Relaxed structures from a DFT study of Al on Zn's site next to a vacancy of Zn in ZnSe (F-43m)

They can include metastable forms and reference structures, such as a clean host or a free molecule. Learned potentials proposed many of the starting structures, and made any amorphous part.

A periodic cell (AlSe128Zn126, net moment 1 μB), relaxed in r2SCAN:
255
Lattice="-11.3332 11.3332 11.3332 11.3332 -11.3332 11.3332 11.3332 11.3332 -11.3332" pbc="T T T"
Se 7.082 9.915 -7.08
Se 9.918 12.745 -7.084
Zn 8.5 8.494 -5.669
Zn 5.663 11.335 -5.661
Se 12.749 7.073 -4.261
Se 9.918 9.912 -4.252
Se 7.089 12.753 -4.252
Se 4.253 15.585 -4.251
Se 4.246 4.259 -4.245
Se 7.079 7.083 -4.247
Se 4.247 9.924 -4.242
Zn 5.665 2.839 -2.833
Zn 8.501 5.665 -2.836
Zn 14.169 5.667 -2.837
Zn 5.657 8.504 -2.83
Zn 11.336 8.494 -2.839
Zn 8.5 11.332 -2.835
Zn 5.664 14.166 -2.832
Se 4.248 1.422 -1.415
Se 9.917 1.419 -1.417
Se 12.751 4.245 -1.424
Se 1.415 4.268 -1.404
Se 7.08 4.255 -1.415
Se 4.237 7.093 -1.4
Se 9.92 7.08 -1.42
Se 7.084 9.917 -1.417
Se 1.378 9.999 -1.353
Se 4.253 12.757 -1.423
Zn 2.813 8.59 -0.058
Zn 5.665 0.002 0.002
Zn 11.331 0.003 0.006
Zn 2.829 2.836 0.001
Zn 8.499 2.837 0.003
Zn 14.165 2.831 0
Zn 19.826 2.83 -0.008
Zn 5.666 5.677 0.004
Zn 11.336 5.663 -0.002
Zn 16.994 5.667 -0.004
Zn 8.504 8.502 -0.004
Zn 5.659 11.343 -0.01
Zn 2.795 14.131 0.021
Zn 0.005 16.975 -0.006
Zn 5.663 16.995 -0.002
Zn 2.835 19.827 -0.001
Se 1.378 12.687 1.334
Se 9.915 -1.415 1.421
Se 15.584 -1.415 1.419
Se 1.417 1.413 1.415
Se 7.08 1.422 1.418
Se 12.75 1.417 1.42
Se 18.416 1.417 1.417
Se -1.416 4.247 1.415
Se 9.92 4.248 1.417
Se 15.582 4.249 1.416
Se 4.238 4.264 1.419
Se 1.39 7.121 1.445
Se 7.092 7.083 1.417
Se 12.75 7.082 1.415
Se -1.308 9.943 1.391
Se 4.262 9.913 1.42
Se 9.92 9.918 1.415
Se 7.084 12.751 1.417
Se 4.246 15.576 1.41
Se 1.416 18.412 1.412
Zn 2.813 11.39 2.743
Zn 5.669 -2.833 2.837
Zn 11.336 -2.829 2.841
Zn 2.836 -0.004 2.835
Zn 8.5 0.007 2.842
Zn 14.168 0.002 2.841
Zn 19.831 -0.006 2.831
Zn -0.002 2.821 2.83
Zn 5.663 2.84 2.836
Zn 11.331 2.83 2.843
Zn 16.999 2.836 2.834
Zn 8.506 5.665 2.837
Zn 14.161 5.662 2.836
Al -0.06 8.529 2.804
Zn 5.681 8.505 2.828
Zn 11.335 8.499 2.835
Zn -2.793 11.274 2.802
Zn 8.504 11.338 2.831
Zn 0.023 14.114 2.752
Zn 5.657 14.163 2.83
Zn 2.832 16.992 2.826
Zn 0.003 19.826 2.829
Zn 2.837 5.666 2.858
Se 4.252 1.414 4.25
Se 1.418 4.239 4.249
Se 7.085 4.25 4.249
Se -1.395 7.093 4.24
Se 4.26 7.085 4.249
Se 1.39 9.888 4.212
Se -1.419 12.749 4.225
Se 4.236 12.734 4.24
Se 1.408 15.56 4.22
Se -1.418 18.409 4.243
Se 4.248 18.412 4.248
Se 9.915 -4.243 4.257
Se 15.582 -4.247 4.254
Se 1.419 -1.421 4.25
Se 7.084 -1.417 4.254
Se 12.749 -1.411 4.255
Se 9.917 1.417 4.258
Se 15.586 1.422 4.254
Se 12.75 4.248 4.253
Se -4.241 4.258 4.251
Se 9.922 7.082 4.252
Se 15.577 7.082 4.252
Se 7.092 9.917 4.251
Se 7.079 15.58 4.251
Zn 2.827 14.167 5.647
Zn 0.001 16.985 5.647
Zn 5.668 -5.662 5.669
Zn 11.334 -5.646 5.682
Zn 2.84 -2.834 5.671
Zn 8.511 -2.814 5.686
Zn 14.165 -2.825 5.675
Zn 0.004 -0.005 5.667
Zn 5.676 0.003 5.677
Zn 11.338 0.007 5.693
Zn -2.83 2.829 5.664
Zn 2.843 2.824 5.673
Zn 8.5 2.834 5.682
Zn 14.155 2.825 5.683
Zn 0.034 5.648 5.686
Zn 5.676 5.66 5.673
Zn 11.329 5.657 5.677
Zn 16.992 5.668 5.666
Zn -2.857 8.535 5.675
Zn 2.837 8.475 5.667
Zn 8.506 8.496 5.669
Zn 14.161 8.498 5.672
Zn -0.034 11.349 5.656
Zn 5.666 11.33 5.656
Zn -2.829 14.161 5.651
Zn -5.665 16.998 5.663
Se 9.916 -7.076 7.088
Se 7.084 -4.244 7.086
Se 12.742 -4.22 7.106
Se 4.259 -1.42 7.091
Se 9.911 -1.396 7.104
Se 1.419 1.413 7.085
Se 7.086 1.413 7.091
Se 12.747 1.426 7.099
Se 4.25 4.249 7.084
Se 9.92 4.245 7.089
Se -1.414 4.256 7.078
Se -4.241 7.083 7.075
Se 1.418 7.085 7.094
Se 7.085 7.085 7.084
Se 12.75 7.081 7.086
Se -7.084 9.918 7.085
Se -1.416 9.919 7.087
Se 4.238 9.915 7.07
Se 9.92 9.917 7.085
Se 1.415 12.738 7.066
Se 7.08 12.748 7.078
Se -4.251 12.755 7.081
Se -1.417 15.579 7.076
Se 4.245 15.578 7.074
Zn 11.334 -8.49 8.505
Zn 8.504 -5.651 8.505
Zn 14.161 -5.647 8.5
Zn 5.694 -2.815 8.524
Zn 2.844 0 8.506
Zn 14.128 -0.021 8.536
Zn 0.005 2.834 8.5
Zn 5.678 2.832 8.501
Zn -2.83 5.67 8.504
Zn 2.843 5.66 8.51
Zn 8.5 5.652 8.5
Zn 14.155 5.652 8.508
Zn -5.667 8.499 8.498
Zn -0.002 8.504 8.512
Zn 5.663 8.497 8.494
Zn 11.331 8.491 8.503
Zn -8.502 11.334 8.503
Zn -2.84 11.341 8.504
Zn 2.829 11.333 8.497
Zn 8.499 11.331 8.497
Zn 0.001 14.162 8.491
Zn 5.665 14.167 8.495
Zn 11.357 -2.753 8.552
Zn 8.561 0.094 8.57
Zn 11.252 2.771 8.563
Se 9.917 -9.916 9.914
Se 7.082 -7.08 9.912
Se 4.252 -4.247 9.911
Se 9.915 -4.225 9.917
Se 1.418 -1.419 9.913
Se 7.121 -1.41 9.933
Se -1.415 1.419 9.915
Se 4.26 1.412 9.922
Se 1.419 4.248 9.92
Se 7.086 4.244 9.92
Se 12.747 4.235 9.907
Se -4.245 4.252 9.914
Se -7.08 7.08 9.912
Se -1.415 7.085 9.922
Se 4.252 7.084 9.92
Se 9.917 7.076 9.917
Se -9.916 9.914 9.917
Se -4.25 9.917 9.917
Se 1.417 9.919 9.92
Se 7.08 9.916 9.912
Se 4.248 12.748 9.912
Se 10.027 1.318 10.016
Zn 8.561 2.764 11.239
Zn 11.299 -5.655 11.318
Zn 2.836 -2.833 11.334
Zn 0.003 0.002 11.332
Zn 5.694 -0.004 11.338
Zn -2.833 2.836 11.335
Zn 2.844 2.828 11.334
Zn 0.004 5.667 11.339
Zn 5.676 5.657 11.331
Zn -2.835 8.502 11.339
Zn 2.835 8.499 11.338
Zn 8.5 8.492 11.327
Zn 5.665 11.331 11.331
Zn 11.331 11.328 11.331
Zn 8.54 -2.801 11.393
Se 7.074 -4.245 12.746
Se 4.25 -1.414 12.748
Se 7.121 1.401 12.744
Se 9.911 4.23 12.729
Se -7.082 9.915 12.749
Se 9.915 9.913 12.748
Se 1.418 1.42 12.753
Se 4.259 4.243 12.754
Se -1.415 4.253 12.755
Se -4.251 7.081 12.752
Se 1.419 7.083 12.755
Se 7.084 7.08 12.75
Zn 8.476 -5.675 14.132
Zn 5.694 2.81 14.148
Zn 8.511 5.648 14.148
Zn 5.656 -2.835 14.169
Zn 2.836 0 14.167
Zn 0.003 2.839 14.173
Zn -2.834 5.669 14.173
Zn 2.841 5.662 14.167
Zn 5.669 8.497 14.167
Se 1.417 -1.414 15.585
Se 7.074 -1.412 15.578
Se -1.414 1.42 15.586
Se 4.252 1.422 15.58
Se 7.084 4.248 15.577
Se 1.416 4.262 15.594
Zn 0.002 0.003 17.004
Zn 5.661 0.005 17
Zn -2.832 2.837 17.001
Zn 2.836 2.838 17
Se 1.418 1.424 18.421

A periodic cell (AlSe128Zn126, net moment 1 μB), relaxed in HSE06:
255
Lattice="-11.4021 11.4021 11.4021 11.4021 -11.4021 11.4021 11.4021 11.4021 -11.4021" pbc="T T T"
Se 10.02 10.03 -10.004
Zn 11.44 8.562 -8.537
Zn 8.631 11.54 -8.453
Se 9.98 7.144 -7.139
Se 15.677 7.124 -7.121
Se 7.166 10.002 -7.146
Zn 8.599 14.181 -5.758
Zn 5.702 5.708 -5.703
Zn 11.402 5.712 -5.705
Zn 8.553 8.568 -5.698
Zn 5.723 11.403 -5.706
Zn 11.309 11.446 -5.741
Se 9.978 4.282 -4.28
Se 15.691 4.269 -4.263
Se 7.129 7.13 -4.28
Se 12.83 7.125 -4.274
Se 4.284 9.979 -4.283
Se 9.977 9.971 -4.265
Se 7.131 12.831 -4.276
Se 4.279 15.682 -4.278
Zn 8.551 5.705 -2.852
Zn 5.701 8.552 -2.852
Zn 2.857 11.404 -2.858
Zn 8.547 11.401 -2.856
Zn 5.706 14.25 -2.858
Zn 2.852 17.096 -2.854
Zn 11.402 2.857 -2.85
Zn 17.124 2.855 -2.825
Zn 2.841 5.698 -2.843
Zn 14.257 5.701 -2.849
Zn 11.401 8.55 -2.849
Se 9.977 1.429 -1.424
Se 15.687 1.426 -1.417
Se 1.418 4.29 -1.411
Se 7.125 4.276 -1.427
Se 12.83 4.275 -1.423
Se 4.273 7.128 -1.427
Se 9.976 7.123 -1.421
Se 7.124 9.975 -1.422
Se 12.828 9.969 -1.417
Se 4.277 12.828 -1.427
Se 7.119 15.68 -1.42
Se 4.266 18.535 -1.427
Al 0.062 0.03 0.029
Zn 11.402 0.004 0.004
Zn 17.122 0.025 0.025
Zn 2.789 2.784 -0.01
Zn 8.547 2.85 0.001
Zn 14.26 2.856 0.006
Zn 5.68 5.686 -0.004
Zn 11.403 5.699 0.001
Zn 8.543 8.545 -0.001
Zn 2.843 8.555 -0.007
Zn 5.7 11.402 -0.002
Zn 11.399 11.402 -0.003
Zn 2.853 14.247 0
Zn 0.002 17.089 -0.001
Se 9.977 -1.424 1.428
Se 15.687 -1.417 1.425
Se 1.339 1.434 1.434
Se 7.119 1.427 1.426
Se 12.83 1.427 1.427
Se 18.56 1.438 1.438
Se 4.244 4.242 1.401
Se 9.975 4.274 1.426
Se 15.689 4.275 1.427
Se 1.405 7.138 1.4
Se 7.112 7.115 1.423
Se 12.83 7.122 1.427
Se -1.427 9.976 1.425
Se 4.271 9.979 1.424
Se 9.973 9.972 1.424
Se 1.426 12.826 1.426
Se 7.126 12.828 1.425
Se 4.275 15.676 1.427
Se 1.424 18.521 1.425
Se -1.294 4.225 1.548
Zn 2.789 -0.009 2.783
Zn 8.547 0.001 2.85
Zn 5.677 2.848 2.847
Zn 2.847 5.722 2.773
Zn 8.545 5.697 2.847
Zn 14.262 5.698 2.848
Zn 5.693 8.549 2.84
Zn 11.401 8.548 2.844
Zn 8.549 11.399 2.845
Zn -2.843 17.109 2.849
Zn 11.402 -2.849 2.856
Zn 17.124 -2.825 2.855
Zn 14.26 0.007 2.855
Zn 11.404 2.853 2.852
Zn 17.129 2.862 2.862
Zn -0.001 8.547 2.856
Zn -2.85 11.399 2.85
Zn 2.854 11.405 2.854
Zn 0.003 14.25 2.852
Zn 5.705 14.253 2.853
Zn 2.856 17.098 2.859
Se 4.244 1.401 4.242
Se -1.294 1.548 4.224
Se 9.978 -4.279 4.281
Se 15.691 -4.263 4.269
Se 1.418 -1.41 4.29
Se 7.125 -1.426 4.276
Se 12.83 -1.423 4.275
Se 9.975 1.427 4.274
Se 15.689 1.427 4.275
Se -4.252 4.278 4.278
Se 7.115 4.269 4.269
Se 12.831 4.278 4.277
Se -1.449 7.137 4.266
Se 4.258 7.115 4.27
Se 9.974 7.123 4.273
Se 1.424 9.983 4.277
Se 7.118 9.973 4.275
Se 12.828 9.974 4.271
Se -1.425 12.828 4.276
Se 4.282 12.829 4.284
Se 9.975 12.826 4.272
Se -4.272 15.685 4.273
Se 1.426 15.677 4.28
Se 1.503 4.387 4.387
Zn 5.702 -5.702 5.707
Zn 11.402 -5.705 5.712
Zn 8.551 -2.851 5.705
Zn 2.841 -2.843 5.698
Zn 14.257 -2.848 5.7
Zn 5.68 -0.004 5.685
Zn 11.403 0.002 5.699
Zn 2.847 2.773 5.722
Zn 8.545 2.847 5.696
Zn 14.262 2.849 5.698
Zn -5.681 5.688 5.687
Zn -0.084 5.737 5.737
Zn 5.694 5.693 5.692
Zn 11.402 5.699 5.699
Zn 8.543 8.544 5.691
Zn -2.857 8.554 5.699
Zn 2.844 8.558 5.697
Zn 0.001 11.406 5.705
Zn 5.709 11.406 5.711
Zn -2.848 14.257 5.698
Zn 2.857 14.256 5.71
Se 9.98 -7.139 7.143
Se 15.677 -7.12 7.124
Se 7.129 -4.28 7.129
Se 12.83 -4.273 7.124
Se 4.273 -1.427 7.127
Se 9.976 -1.421 7.122
Se 1.405 1.4 7.137
Se 7.112 1.423 7.114
Se 12.83 1.427 7.121
Se -1.449 4.266 7.136
Se 4.258 4.271 7.114
Se 9.974 4.274 7.122
Se -4.279 7.129 7.129
Se 1.424 7.129 7.128
Se 7.117 7.122 7.122
Se 12.826 7.132 7.132
Se -1.427 9.98 7.127
Se 4.275 9.977 7.127
Se 9.974 9.977 7.117
Se -4.274 12.829 7.123
Se 1.428 12.83 7.131
Se 7.145 12.824 7.146
Zn 11.401 -2.848 8.55
Zn 8.543 0 8.544
Zn 5.693 2.841 8.549
Zn 11.401 2.845 8.547
Zn -0.001 2.857 8.547
Zn 8.543 5.691 8.543
Zn 11.369 8.533 8.533
Zn -8.533 11.434 8.538
Zn -5.697 14.259 8.543
Zn 11.44 -8.536 8.561
Zn 8.553 -5.698 8.567
Zn 5.701 -2.851 8.551
Zn 2.843 -0.007 8.555
Zn -2.857 5.699 8.554
Zn 2.844 5.698 8.558
Zn -5.697 8.552 8.552
Zn -0.008 8.559 8.559
Zn 5.698 8.552 8.551
Zn -2.849 11.406 8.551
Zn 2.855 11.408 8.558
Zn 8.56 11.385 8.562
Se 10.02 -10.004 10.029
Se 7.166 -7.146 10.002
Se 4.284 -4.283 9.978
Se 9.977 -4.265 9.971
Se 7.124 -1.422 9.974
Se 12.828 -1.417 9.969
Se -1.427 1.426 9.976
Se 4.271 1.424 9.978
Se 9.973 1.424 9.972
Se 1.424 4.277 9.982
Se 7.118 4.275 9.972
Se 12.828 4.271 9.974
Se -1.427 7.127 9.979
Se 4.276 7.127 9.976
Se 9.974 7.118 9.976
Se -4.272 9.976 9.976
Se 1.428 9.979 9.979
Se 7.124 9.982 9.982
Se 12.8 9.993 9.993
Se -7.116 12.828 9.969
Zn 5.723 -5.705 11.403
Zn 11.309 -5.741 11.445
Zn 2.857 -2.858 11.403
Zn 8.547 -2.855 11.4
Zn 5.7 -0.002 11.401
Zn 11.399 -0.003 11.401
Zn 8.549 2.846 11.398
Zn -2.85 2.851 11.399
Zn 2.854 2.855 11.405
Zn -5.705 5.703 11.405
Zn 0.001 5.706 11.406
Zn 5.709 5.711 11.405
Zn -8.533 8.538 11.433
Zn -2.849 8.552 11.406
Zn 2.855 8.559 11.408
Zn 8.56 8.562 11.384
Zn -5.698 11.398 11.398
Zn 8.63 -8.452 11.539
Se 7.131 -4.275 12.83
Se 4.277 -1.427 12.828
Se 1.426 1.426 12.826
Se 7.126 1.426 12.827
Se -1.425 4.276 12.827
Se 4.282 4.284 12.828
Se 9.975 4.273 12.826
Se -4.274 7.123 12.829
Se 1.428 7.132 12.83
Se 7.145 7.146 12.824
Se -7.116 9.97 12.828
Zn 8.599 -5.758 14.18
Zn 5.706 -2.858 14.25
Zn 2.853 0 14.247
Zn 0.003 2.853 14.25
Zn 5.705 2.854 14.252
Zn -2.848 5.699 14.256
Zn 2.857 5.711 14.255
Zn -5.697 8.543 14.259
Se 4.279 -4.278 15.681
Se 7.119 -1.42 15.68
Se 4.275 1.428 15.676
Se -4.272 4.273 15.684
Se 1.426 4.281 15.677
Zn 2.852 -2.853 17.095
Zn 0.002 0 17.089
Zn 5.697 0.003 17.104
Zn -2.843 2.85 17.108
Zn 2.856 2.859 17.097
Se 4.266 -1.427 18.534
Se 1.424 1.425 18.52

A periodic cell (AlSe128Zn126, charge -1), relaxed in HSE06:
255
Lattice="-11.4021 11.4021 11.4021 11.4021 -11.4021 11.4021 11.4021 11.4021 -11.4021" pbc="T T T"
Se 10.012 10.026 -10.008
Zn 11.44 8.574 -8.537
Zn 8.594 11.519 -8.443
Se 9.98 7.148 -7.139
Se 7.139 9.981 -7.14
Zn 5.701 5.705 -5.699
Zn 11.401 5.716 -5.706
Zn 8.553 8.571 -5.694
Zn 5.719 11.404 -5.699
Zn 11.314 11.477 -5.743
Se 4.274 4.28 -4.274
Se 9.976 4.283 -4.28
Se 15.681 4.273 -4.273
Se 7.127 7.129 -4.277
Se 12.828 7.13 -4.276
Se 4.279 9.976 -4.278
Se 9.979 9.978 -4.269
Se 7.13 12.833 -4.277
Se 4.279 15.682 -4.277
Zn 5.703 2.854 -2.851
Zn 11.402 2.854 -2.853
Zn 14.253 5.705 -2.851
Zn 11.397 8.559 -2.851
Zn 8.546 11.403 -2.858
Zn 5.709 14.247 -2.858
Zn 2.854 17.096 -2.852
Zn 17.109 2.853 -2.837
Zn 2.839 5.694 -2.831
Zn 8.547 5.703 -2.847
Zn 5.696 8.547 -2.844
Zn 2.852 11.397 -2.849
Se 4.282 1.431 -1.423
Se 9.976 1.428 -1.426
Se 15.678 1.426 -1.421
Se 1.417 4.289 -1.402
Se 7.121 4.279 -1.421
Se 12.828 4.277 -1.425
Se 4.271 7.125 -1.42
Se 9.976 7.125 -1.422
Se 1.428 9.976 -1.424
Se 7.123 9.975 -1.422
Se 4.276 12.828 -1.426
Se 1.426 15.674 -1.426
Al 0.06 0.03 0.03
Zn 11.403 0.002 0.002
Zn 17.112 0.022 0.022
Zn 2.794 2.801 0.023
Zn 8.544 2.849 0.001
Zn 14.258 2.857 0.006
Zn 5.665 5.676 0.019
Zn 11.4 5.7 0.001
Zn 2.83 8.531 0.02
Zn 8.54 8.544 0.002
Zn -0.005 11.392 0.003
Zn 5.696 11.397 0.001
Zn 2.852 14.245 0.002
Zn 0.004 17.092 0.002
Se 4.282 -1.423 1.431
Se 9.976 -1.425 1.428
Se 15.678 -1.421 1.425
Se 1.328 1.432 1.432
Se 7.12 1.428 1.427
Se 12.828 1.428 1.428
Se 18.542 1.429 1.429
Se 4.233 4.261 1.427
Se 9.974 4.275 1.427
Se 15.686 4.277 1.427
Se 1.422 7.11 1.429
Se 7.114 7.117 1.424
Se 12.83 7.125 1.424
Se -1.426 9.971 1.428
Se 4.272 9.975 1.425
Se 9.974 9.975 1.422
Se 1.426 12.823 1.428
Se 7.126 12.829 1.423
Se -1.425 15.676 1.427
Se 4.277 15.678 1.426
Se 1.424 18.525 1.426
Se -1.333 4.202 1.516
Zn 2.794 0.024 2.8
Zn 8.544 0.002 2.849
Zn 5.658 2.846 2.846
Zn -2.783 5.642 2.782
Zn 14.262 5.701 2.848
Zn 11.399 8.549 2.844
Zn 8.551 11.402 2.846
Zn 5.703 -2.851 2.854
Zn 11.402 -2.852 2.854
Zn 17.109 -2.837 2.853
Zn 14.258 0.006 2.857
Zn 11.401 2.853 2.853
Zn 17.133 2.862 2.861
Zn 2.776 5.643 2.935
Zn 8.535 5.694 2.851
Zn -0.002 8.517 2.854
Zn 5.689 8.544 2.854
Zn -2.85 11.391 2.85
Zn 2.85 11.392 2.858
Zn 0.002 14.247 2.853
Zn 5.704 14.25 2.853
Zn -2.844 17.111 2.851
Zn 2.857 17.101 2.858
Se -1.333 1.516 4.202
Se 1.344 4.193 4.193
Se 4.274 -4.273 4.28
Se 9.976 -4.279 4.283
Se 15.681 -4.272 4.272
Se 1.417 -1.402 4.289
Se 7.121 -1.421 4.278
Se 12.828 -1.425 4.276
Se 4.233 1.428 4.261
Se 9.974 1.427 4.275
Se 15.686 1.427 4.276
Se -4.252 4.276 4.276
Se 7.11 4.271 4.271
Se 12.83 4.278 4.278
Se -1.422 7.107 4.277
Se 4.274 7.126 4.272
Se 9.974 7.123 4.272
Se -4.277 9.973 4.281
Se 1.425 9.971 4.277
Se 7.126 9.98 4.273
Se -1.425 12.825 4.277
Se 4.281 12.826 4.282
Se -4.273 15.684 4.273
Se 1.424 15.679 4.278
Zn -2.783 2.783 5.642
Zn 2.776 2.935 5.643
Zn 0.076 5.634 5.634
Zn 5.701 -5.698 5.705
Zn 11.401 -5.706 5.715
Zn 14.253 -2.851 5.705
Zn 2.838 -2.831 5.694
Zn 8.547 -2.847 5.703
Zn 5.665 0.019 5.676
Zn 11.4 0.002 5.7
Zn 14.262 2.849 5.701
Zn 8.535 2.851 5.694
Zn -5.675 5.684 5.684
Zn 5.68 5.7 5.7
Zn 11.399 5.7 5.699
Zn -2.831 8.527 5.684
Zn 2.85 8.537 5.703
Zn 8.542 8.545 5.692
Zn -5.699 11.399 5.701
Zn 0.003 11.392 5.699
Zn 5.709 11.402 5.711
Zn -2.848 14.254 5.698
Zn 2.852 14.252 5.705
Se 9.98 -7.139 7.147
Se 7.127 -4.277 7.128
Se 12.828 -4.276 7.129
Se 4.271 -1.42 7.124
Se 9.976 -1.422 7.125
Se 1.423 1.43 7.109
Se 7.114 1.424 7.117
Se 12.83 1.425 7.125
Se -1.422 4.277 7.107
Se 4.274 4.272 7.126
Se 9.974 4.273 7.123
Se -4.275 7.126 7.125
Se 1.422 7.124 7.124
Se 7.125 7.126 7.126
Se 12.827 7.132 7.132
Se -7.135 9.976 7.135
Se -1.426 9.973 7.125
Se 4.277 9.98 7.129
Se 9.976 9.978 7.117
Se -4.275 12.829 7.125
Se 1.424 12.827 7.127
Se 7.143 12.824 7.144
Zn 5.696 -2.844 8.547
Zn 2.83 0.02 8.53
Zn 8.541 0.002 8.543
Zn 11.399 2.844 8.549
Zn -0.002 2.854 8.517
Zn 5.69 2.854 8.543
Zn -2.832 5.684 8.527
Zn 2.85 5.703 8.537
Zn 8.542 5.693 8.545
Zn -5.689 8.548 8.548
Zn 0.006 8.542 8.542
Zn 11.37 8.534 8.534
Zn -8.53 11.437 8.545
Zn -2.845 11.399 8.547
Zn 11.44 -8.536 8.574
Zn 8.553 -5.693 8.571
Zn 11.398 -2.851 8.558
Zn 5.697 8.551 8.55
Zn 2.851 11.402 8.556
Zn 8.56 11.384 8.563
Se 10.012 -10.007 10.026
Se 7.139 -7.14 9.981
Se 4.28 -4.278 9.976
Se 9.979 -4.269 9.977
Se 1.427 -1.423 9.976
Se 7.123 -1.422 9.975
Se -1.426 1.429 9.971
Se 4.272 1.425 9.975
Se 9.974 1.422 9.975
Se -4.277 4.282 9.973
Se 1.425 4.277 9.971
Se 7.126 4.273 9.979
Se -7.135 7.135 9.976
Se -1.426 7.125 9.973
Se 4.277 7.129 9.98
Se 9.976 7.117 9.978
Se -4.272 9.976 9.976
Se 1.422 9.978 9.978
Se 7.122 9.982 9.982
Se 12.8 9.991 9.991
Zn 5.719 -5.699 11.404
Zn 8.546 -2.858 11.403
Zn 2.852 -2.849 11.397
Zn -0.005 0.003 11.391
Zn 5.696 0.002 11.397
Zn 8.551 2.846 11.401
Zn -2.85 2.85 11.391
Zn 2.85 2.859 11.391
Zn -5.699 5.702 11.399
Zn 0.003 5.7 11.391
Zn 5.709 5.711 11.401
Zn -8.53 8.545 11.437
Zn -2.845 8.547 11.399
Zn 2.851 8.556 11.402
Zn 8.56 8.563 11.384
Zn -5.698 11.401 11.401
Zn 8.594 -8.443 11.519
Zn 11.314 -5.743 11.476
Se 7.13 -4.277 12.832
Se 4.276 -1.426 12.828
Se 1.426 1.428 12.823
Se 7.126 1.423 12.829
Se -1.425 4.277 12.824
Se 4.281 4.282 12.826
Se -4.275 7.125 12.829
Se 1.424 7.127 12.827
Se 7.143 7.144 12.824
Zn 5.709 -2.858 14.247
Zn 2.852 0.003 14.244
Zn 0.002 2.853 14.246
Zn 5.704 2.853 14.25
Zn -2.848 5.699 14.253
Zn 2.852 5.705 14.251
Se 4.279 -4.277 15.682
Se 1.426 -1.426 15.673
Se -1.425 1.427 15.675
Se 4.277 1.426 15.677
Se -4.273 4.274 15.684
Se 1.424 4.278 15.679
Zn 2.854 -2.852 17.096
Zn 0.004 0.002 17.092
Zn -2.844 2.851 17.111
Zn 2.857 2.858 17.1
Se 1.424 1.427 18.524
